Compound; Space group; System; Method; Calculated smallest direct gap [eV]
MgRh2S4; #227; on the lattice of MnRh2S4; hybrid DFT (HSE06); 2.182